SCAN gives Nb4S3Se2Te3 in P3m1 a calculated band gap of 0.00 eV.

r²SCAN gives Y2OS2 in Ibam a calculated band gap of 1.22 eV.

r²SCAN predicts that the Ag-Au-Cd compound AgAu5Cd2 in I4/mmm (on the lattice of AgAu5In2) has a calculated band gap of 0.00 eV.

HSE06+D3(BJ) predicts that Sb2AsS2 in C2/m (at 1 GPa) has a calculated band gap of 0.26 eV.

r²SCAN+D3(BJ) gives TiSn3S6Te2 in P3m1 (-4.5% uniaxial strain along [11-20], other dimensions held) a calculated band gap of 0.00 eV.

GGA-PBEsol gives Ti2InAlC (titanium indium aluminum carbide) in P4/mmm (on the lattice of Sc2InAlC) a calculated band gap of 0.00 eV.

rVV10 predicts that Fr3OI in P63/mmc has a calculated band gap of 1.07 eV.

HSEsol predicts that the Au-Mg compound AuMg4 in I4/mmm (remark: doubtful: it relaxed to a cell whose proportions differ from the given one's by over 8%) has a calculated band gap of 0.00 eV.